DFT results

With DD-PBE0 on HSE06 geometries, we obtain for Os on the Hf site (Os_Hf) in monoclinic HfO2 [P2_1/c] (charge -1, spin 1/2, about C1 symmetry, nucleus: O with 3 Hf at 2.12 to 2.26 Å and 1 Os at 2.18 Å, 2.18 Å from the atom with the most spin) an isotropic ¹⁷O hyperfine coupling a of -9.22 MHz, an axial ¹⁷O hyperfine coupling b (A∥ = a + 2b) of -3.61 MHz, a quadrupole coupling eQVzz/h of ¹⁷O of -2.43 MHz and a net spin on the atom (in its Voronoi cell) of 0.020 electrons.
Calculations on the Y-Y pair (Y_Al–Y_Al) in α-Al2O3 (charge +2, spin 1, about C1 symmetry, nucleus: O with 3 Al at 1.87 to 2.02 Å, with the most spin) with PBEsol on HSE06 geometries yield an isotropic ¹⁷O hyperfine coupling a of -11.1 MHz, an axial ¹⁷O hyperfine coupling b (A∥ = a + 2b) of -38.1 MHz, a quadrupole coupling eQVzz/h of ¹⁷O of -7.29 MHz and a net spin on the atom (in its Voronoi cell) of 0.482 electrons.
Calculations on Sr on Zr's site in monoclinic ZrO2 [P21/c] (charge -1, spin 1/2, about C1 symmetry, nucleus: O with 1 O at 2.09 Å and 4 Zr at 2.20 to 2.44 Å, 2.09 Å from the atom with the most spin) with DFT-HSE06 (remark: this charge is never the stable one) yield an isotropic ¹⁷O hyperfine coupling a of -79.4 MHz, an axial ¹⁷O hyperfine coupling b (A∥ = a + 2b) of -67.2 MHz, a quadrupole coupling eQVzz/h of ¹⁷O of -6.41 MHz, a field-gradient asymmetry η of 0.04, a net spin on the atom (in its Voronoi cell) of 0.413 electrons and a net s spin on the atom (in its PAW sphere) of 0.012 electrons.